First-principles data

Q: What does ωB97M-V without VV10//ωB97X-D3(BJ) give for gaseous NSi2H6 (name: disilylaminyl radical) (remark: not checked against measurements)?
A: The orientationally averaged static electronic polarizability is 9.55 Å³.

Q: What does CCSD(T)//ωB97X-D3(BJ) give for the gas-phase dissociative ionization e⁻ + MoOCl → MoO + Cl⁺ + 2 e⁻ (remark: not checked against measurements; some of this molecule's thresholds have a large triples correction)?
A: The thermochemical threshold Eth(0 K) is 17.65 eV.

Q: What does ωB97M-V//ωB97X-D3(BJ) give for the gas-phase dissociation WF5(NEt2)⁻ → WF4(NEt2) + F⁻ (remark: not checked against measurements)?
A: The dissociation energy at 0 K is 3.69 eV.

Task: estimate the PBEsol ΔSCF on HSE06 geometries result for an O atom (bonded to 2 Si at 1.63 Å with an angle of 128°; 3.2 Å from the defect's centre; 2.1 Å into the amorphous SiO2 from the interface) at an O dangling bond (backed by one Si) with Cl in place of the O (charge 0; 4.0 Å into the amorphous SiO2 from the interface) in a stack of SiO2 on (001) silicon (remark: atoms' shifts narrowly missed their lab check; one small model of the interface).
Answer: O 1s core-level shift (CLS) referenced to the same atom in the defect-free cell -0.29 eV, initial-state contribution to the O 1s core-level shift relative to the same atom without the defect -0.34 eV and O 1s chemical shift due to final-state effects, relative to the same atom in the defect-free system 0.05 eV

Q: What does optB88-vdW//rev-vdW-DF2 give for the surface dissociation step Co(CH2CHCH2)* + * → Co(CH2CHCH)* + H* on Al/Co-terminated CoAl(110) (remark: the same calculation in rev-vdW-DF2 missed its lab check; the program warned about an electronic state)?
A: The intrinsic activation energy of the surface step, from the adsorbed reactant is 0.62 eV.

Task: estimate the r²SCAN result for interstitial Zr in monoclinic ZrO2 (P21/c) (charge +2, atom: Zr with 7 O at 2.06 to 2.28 Å, 4.3 Å from the defect).
Answer: ground-state Bader charge of Zr 2.67 e and change in Zr Bader charge relative to the perfect crystal 0.01 e

Task: estimate the r²SCAN with semicore states result for an In atom (bonded to 5 O at 2.01 to 2.27 Å) in amorphous indium-zinc oxide (1:3 In:Zn) (non-defective cell, melt-quench realization 1) (remark: such values missed their lab check, which had only other elements; a learned potential made the glass).
Answer: C_Q(¹¹⁵In) -261 MHz

Q: What does RPBE//r²SCAN+rVV10 give for the reaction H2(g) + F* → H* + HF(g) (exchange with a surface group; the two bonds swap partners) at a surface Si atom on F-terminated Si(111) (1.15 nm² simulation cell) (remark: not checked against measurements)?
A: The activation barrier relative to the adsorbed state is 2.27 eV, the apparent activation energy (TS relative to the separated reactants) is 2.28 eV and the ΔE‡_rev (adsorbed products) is 1.49 eV.

Task: estimate the r²SCAN+rVV10 result for the reaction O-H* + SiMe3(OMe) → O-SiMe3* + MeOH (SiMe3(OMe) = methoxytrimethylsilane) on methyl-terminated amorphous SiO2 with residual OH (2.8 Si-CH3 and 1.4 OH per nm²), a model of SiOCH (1.45 nm² periodic slab model) (remark: one patch of a glass that a learned potential made; the slab may have a lower form).
Answer: dTS(H–O) of the bond formed in the reaction 1.02 Å, dTS(Si–O) of the bond formed in the reaction 2.08 Å, dTS(O–H) of the bond cleaved in the reaction 1.51 Å, dTS(Si–O) of the bond cleaved in the reaction 1.87 Å, lower bound on the magnitude of the imaginary vibrational frequency at the transition state 194 cm-1 and ZPE(TS) − ZPE(separated reactants) 0.05 eV

Q: What does r²SCAN give for the point defect Co_i in Si2ON2 (Cmc21, no. 36) (remark: this charge state isn't settled)?
A: The nearest-neighbour Co–N distance, charge state -1 is 1.93 Å.

Q: What does PBE0-D3(BJ)//ωB97X-D3(BJ) give for the gas-phase electron-impact dissociative ionization GaCl3(PH3) + e⁻ → PH3⁺ + GaCl3 + 2e⁻ (remark: not checked against measurements)?
A: The thermochemical threshold Eth(0 K) is 10.46 eV.

Q: What does RPBE//PBE0-D3(BJ) give for the gas-phase reaction SiH2(CH3)2 → SiHCH3 + CH4 (remark: the same calculation in ωB97M-V missed its lab check on main-group barriers)?
A: The activation enthalpy ΔH‡ at 298 K, one step is 274.1 kJ mol⁻¹.

Task: estimate the r²SCAN+rVV10//rev-vdW-DF2 result for the formation of Mo(PF3)2* and N* from MoN(PF3)2* on the Mo/N-terminated β-Mo2N(001) slab (remark: the same calculation in rev-vdW-DF2 missed its lab check).
Answer: intrinsic activation energy of the surface step, from the adsorbed reactant 0.37 eV

Q: What does scalar-relativistic r²SCAN give for a two-atom system of uncharged Hg and Bi in free space (lowest state found, head-on (180° c.m. scattering), c.m. energies) (remark: not checked against measurements; lacks spin-orbit coupling, which matters here)?
A: The minimum approach distance at an energy of 1 eV is 2.419 Å, the minimum approach distance at an energy of 3 eV is 2.164 Å, the minimum approach distance at an energy of 10 eV is 1.884 Å, the minimum approach distance at an energy of 30 eV is 1.624 Å and the minimum approach distance at an energy of 100 eV is 1.339 Å.

Q: What does rev-vdW-DF2 give for the reaction SiH* → H* + Si* on Mo(110) precovered with 10.7 F per nm² (1.12 nm² cell) (remark: not checked against measurements; the layer rearranges into a higher form than its reference, and a lower one may exist; the layer has a lower arrangement that the search missed)?
A: The surface reaction energy ΔE, each adsorbate in its own cell is -0.17 eV.

Task: estimate the harmonic transition-state theory on rev-vdW-DF2 result for the elementary step NH3* + I* → NH2* + HI* on Co/Si-terminated CoSi(100) (remark: this method missed its lab check on barriers).
Answer: log₁₀(k1/s⁻¹), forward step, per site with θ = 1 for each adsorbed reactant, T = 200 °C -0.2, log₁₀(k1/s⁻¹), forward step, per site with θ = 1 for each adsorbed reactant, T = 300 °C 2.0, log₁₀(k1/s⁻¹), forward step, per site with θ = 1 for each adsorbed reactant, T = 400 °C 3.5 and log10 of the backward rate constant in site⁻¹ s⁻¹ at 300 °C and unit coverages 10.6

Task: estimate the r²SCAN + spin-orbit coupling result for Sr2Cu6P5 (I4/mmm) (r2SCAN structure).
Answer: ⟨vF⟩ 5.75 ×10⁵ m/s

Task: estimate the r²SCAN result for an O atom (bonded to 2 In, 1 Ga and 1 Zn; 2.49 Å from the defect) at interstitial H (charge -1; as a hydroxyl; nearest metals Ga at 2.4 Å, Zn at 2.6 Å, Ga at 2.6 Å, Ga at 2.6 Å and In at 2.9 Å) in non-crystalline In–Ga–Zn oxide with [In]:[Ga]:[Zn] = 2:1:1 (remark: not checked against measurements; a learned potential made the glass; the structure isn't a minimum in HSE06; metals trap two of the electrons, and in HSE06 such forms are almost never as stable as charge +1; includes a lasting rearrangement of the glass; without the cell's charged background, about 0.2 eV higher per unit of positive charge; with the core hole its sign may differ).
Answer: initial-state contribution to the O 1s binding energy shift from the average over O atoms in the defect-free film 0.48 eV and initial-state O 1s core-level binding energy shift relative to the same atom in the defect-free structure -0.36 eV

Q: What does HSE06 give for a near-interface V_O at the 4H-SiC(0001)/Al2O3 interface (5.4 Å into amorphous Al2O3 from interface 1 (Si face, (0001), of 4H-SiC), site bonded to 3 Al) (remark: one site in one model; one charge is only metastable; this method missed its lab check; includes rebonding)?
A: The Franck–Condon level for +1 → 0 above the valence band top of 4H-SiC is 1.67 eV, the E(q = 0, geometry of q = +1) − E(q = 0, relaxed geometry) is 1.80 eV and the total mass-weighted displacement, +1/0 is 4.1 amu^½ Å.

Task: estimate the r²SCAN-D4//ωB97X-D3(BJ) result for gaseous Ni(CO)3(PMe3) (name: tricarbonyl(trimethylphosphine)nickel) (remark: not checked against measurements; the double hybrid and the other functionals disagree; the ion is at best metastable; a dipole-bound anion wouldn't show in this basis).
Answer: adiabatic electron affinity EA_ad -0.18 eV

Task: estimate the GGA-PBEsol result for the point defect W_B in BN (F-43m, no. 216) (+1 charge state with 2 unpaired e⁻) (remark: from a small supercell, whose images affect the defect strongly).
Answer: d(W–N) for the 4 closest N atoms 1.87 Å and radial force constant kr between W and each of its 4 nearest N neighbours 30.0 eV/Å²

Q: What does PBEsol (partly with r²SCAN force constants) + T-matrix and Boltzmann transport give for the point defect P_Al in α-Al2O3 (R-3c, no. 167) (q = -2, P relaxed off-site, no electron–phonon scattering, defect density 1e20 cm⁻³, isotropic average) (remark: the same calculation in r2SCAN missed its lab check on dopants that give free carriers; the defect's scattering is probably a little low)?
A: The κL (300 K, defect IFC perturbation only) is 25.7 W/(m·K).

Task: estimate the r²SCAN result for Al on Zn's site next to interstitial O in InGaZnO4 (P2/m) (Ga and Zn ordered in rows, charge +1, on the O site with 2 Ga at 1.89 to 1.90 Å and 2 Zn at 1.99 to 2.34 Å, atom: Ga with 4 O at 1.83 to 1.87 Å, 1.9 Å from the defect).
Answer: ground-state Bader charge of Ga 1.89 e and change in Ga Bader charge relative to the perfect crystal -0.04 e

Q: What does BEEF-vdW on rescaled rev-vdW-DF2 geometries give for the Ga_Cu defect 2.1 Å below the Cu(111) surface (remark: the same calculation in rev-vdW-DF2 missed its lab check on pure metals)?
A: The E_form(Ga_Cu) with respect to GaH3(g) − 3/2 H2(g) and solid Cu is -1.64 eV and the E_segr from a like site at 4.1 Å depth to this site (negative if exothermic) is 0.07 eV.

Task: estimate the PBE0-D3(BJ)//ωB97X-D3(BJ) result for ReBr2⁻ formation by electron attachment to gas-phase ReBr3 with loss of a neutral bromine atom (remark: not checked against measurements).
Answer: thermochemical threshold Eth(0 K) 0.69 eV

Q: What does GGA-PBEsol give for Ti-substituted Pca2₁ ZrO2, 6.25% of cation sites ((001) film, +3% biaxial strain, one Zr30Ti2O64 SQS) (remark: not checked against measurements)?
A: The lattice parameter a is 5.406 Å, the cell parameter b is 5.181 Å and the cell length c is 4.983 Å.

Q: What does rev-vdW-DF2 on r²SCAN+rVV10 geometries give for one H2 molecule in amorphous SiO2 with one OH group to six Si (modelled as Si36O75H6) (at one cell's bottleneck, in a ring of 11 Si and 11 O atoms, centred 2.32 Å from the nearest atom of the undisturbed glass, closest contact H to O 2.25 Å) (remark: not checked against measurements; the glass is a bond-switching model)?
A: The percolation barrier for permeation through the glass, measured from the free gas is 0.29 eV and the ETS − E_min for diffusion (TS: highest point of the easiest path through the glass, min: lowest-energy site) is 0.43 eV.

Task: estimate the HSE06 result for W on Si's site in 4H-SiC (P63mc) (4H polytype, charge +1, spin 1/2, on the quasi-cubic site of Si, about Cs symmetry, nucleus: Si with 4 C at 1.87 to 1.88 Å, 3.14 Å from the atom with the most spin, mean of 2 alike).
Answer: atomic spin population (Voronoi partitioning) 0.021 electrons, s-orbital spin population in the atom's PAW sphere 0.006 electrons and integrated p spin density inside the atomic PAW sphere 0.011 electrons

Q: What does r²SCAN give for an O atom (bonded to 3 In and 1 Zn at 2.08 to 2.34 Å) in amorphous indium-zinc oxide (2:1 In:Zn) (non-defective cell, melt-quench realization 2) (remark: such values missed their lab check; a learned potential made the glass)?
A: The electric quadrupole coupling constant C_Q of the O-17 nucleus is 2.76 MHz and the η (EFG) is 0.60.

Q: What does harmonic transition-state theory on rev-vdW-DF2 give for the reaction SiIN(C(CH3)(NCH(CH3)2))(CH(CH3)2)* → iPr-amd* + SiI* on Si-terminated NiSi2(111) (iPr-amd: N,N'-diisopropylacetamidinate) (remark: this method missed its lab check on barriers; the surface itself rearranges; a lower path, on which other bonds change too, may exist)?
A: The 200 °C forward rate constant, log10(k/s⁻¹) is 3.0, the 300 °C forward rate constant, log10(k/s⁻¹) is 4.8, the 400 °C forward rate constant, log10(k/s⁻¹) is 6.1 and the log10 of the backward rate constant in site⁻¹ s⁻¹ at 300 °C and unit coverages is 2.9.

Q: What does LDA on r²SCAN+rVV10 geometries give for a shorted metal-ferroelectric-metal structure of Pca2_1 Hf0.5Zr0.5O2(001) with Ti-terminated TiC(111) as top and bottom electrodes (tFE = 8 cation layers, ordered cations, B1-TiC strained to the FE lattice, abrupt monodomain model, P vs. cubic fluorite) (remark: not checked against measurements; the film became distorted at an interface)?
A: The out-of-plane electric field in the film (negative when opposite to the polarization) is -1.0 MV/cm.

Task: estimate the r²SCAN with half a core hole result for an O atom (of a hydroxyl; neighbours Ga at 1.96 Å (which has 5 O), In at 2.37 Å (5 O), In at 2.40 Å (6 O); H at 0.976 Å; 0.98 Å from the defect) at interstitial H (charge +1; as a hydroxyl; nearest metals Ga at 2.4 Å, In at 2.6 Å, In at 2.7 Å, In at 3.0 Å and Ga at 3.3 Å) in amorphous In-Ga-Zn oxide (In:Ga:Zn = 2:2:1) (1 eV broadening, energy scale calibrated to ZnO's measured peak) (remark: such values missed their lab check; a learned potential made the glass; includes a lasting rearrangement of the glass).
Answer: O K-edge onset energy (σ = 0.25 Mb) 533.50 eV, centroid energy of the O K-edge absorption spectrum between 528 and 548 eV 539.91 eV, energy position of peak 1 of 5 in the O K-edge X-ray absorption near-edge structure 536.0 eV, energy position of oxygen K-edge XANES peak 2 of 5 537.3 eV, energy of the 3rd of 5 peaks in the O K-edge XAS spectrum 540.0 eV and 4th peak energy in O K-XANES (of 5 peaks) 542.1 eV